Compound	System	Theory	Remark	Result
amorphous SiO2 with 4.1 OH per nm²	etch step (*O)SiF3 + H2O(g) → *OH + SiF3(OH)(g) (H2O breaking the last Si-O back bond; once the site has reacted with 2 HF), at a site where one Si atom starts bonded to F at 1.56, F at 1.57, F at 1.57, O at 1.60 Å, 1.45 nm² cell	RPBE//r²SCAN+rVV10	not checked against measurements; one patch of a glass that a learned potential made; one site of one small amorphous model; the surface is metastable, as it has a lower form	adsorption energy before reaction (negative if bound) -0.02 eV; reaction energy (from the separated reactants to the separated products) 0.02 eV; reaction energy (from the separated reactants to the separated products, at the best site found) -0.11 eV; reaction energy (from the separated reactants to the adsorbed products, before desorption) -0.02 eV
Si(100)(2×1) with two F atoms per dimer (one on each Si)	etch step (*Si)SiF3 + H2O(g) → *SiH + SiF3(OH)(g) (H2O breaking the last Si-Si back bond; once the site has reacted with 2 F2), A_cell = 1.18 nm²	HSE06-D3(BJ)//r²SCAN+rVV10 with a ωB97M-V cluster correction	not checked against measurements	adsorption energy before reaction (negative if bound) -0.33 eV